Calculated properties

Crystal	Space group	System	experiment	Functional	Remark	Result
YScO3	Pnma	+1.5% uniaxial strain along [100]	-	DFT (r2SCAN)	-	volume 12.4 Å³/atom
Ba6MgAu	I4/mmm	-	-	DFT (r2SCAN)	-	density of states within about 0.2 eV of the Fermi level 1.132 states/eV per atom
orthorhombic intermetallic Sr2Pd3Ag4	Fmmm	-	-	DFT (PBEsol)	-	lattice constant a 5.400 Å; lattice constant b 9.497 Å; lattice constant c 13.83 Å; density 8.673 g/cm³; mean distance to the nearest neighbour 2.831 Å
tetragonal barium lutetium oxide Ba2Lu2O5	P4/mmm	-	-	DFT (r2SCAN)	-	volume 17.2 Å³/atom
triclinic Al2Au3GaTi3Zn3	P-1	ordered, space group P-1, 44% unlike pairs	-	hybrid DFT (HSE06)	doubtful: it includes the strain energy of another functional's geometry	energy relative to the P-1 order with 67% unlike pairs -1.182 meV/atom
cubic AlLaO3	-	(001)-plane biaxial strain: +2%, cell clamped out of plane	unstrained AlLaO3 (perovskite, R-3c): band gap 5.6 eV	HSE06@PBE	-	theoretical smallest direct gap 5.149 eV
trigonal Cd2PtSSe2	P-3m1	-	-	HSE12s	-	theoretical band gap 0.00 eV
trigonal yttrium lutetium aluminum oxide YLuAl2O6	P-3m1	uniaxial [1-100] strain of -1%	-	hybrid DFT (HSE06)	-	theoretical smallest direct gap 5.724 eV
tetragonal intermetallic CoNi2Hg	P4/mmm	-	-	DFT (PBEsol)	-	bulk modulus 174 GPa
rhombohedral intermetallic Pd2NiSn4	R-3m	uniaxial [1-100] strain of +4.5%	-	r²SCAN+rVV10	-	density of states within about 0.2 eV of the Fermi level 0.345 states/eV per atom; energy relative to the unstrained cell 9.363 meV/atom; uniaxial stress, positive in tension 3.269 GPa
hexagonal Mg3N3P	P6_3/mmc	-	-	DFT (r2SCAN)	-	elastic constant C44 90.88 GPa; Poisson's ratio (Hill average) 0.289; longitudinal speed of sound in a polycrystal 8.113 km/s; transverse speed of sound in a polycrystal 4.419 km/s; elastic Debye temperature 625.2 K
monoclinic As2O8PbTi	C2/m	(010)-plane biaxial strain: +4.5%, cell clamped out of plane	-	LC-ωPBE	-	theoretical band gap 9.69 eV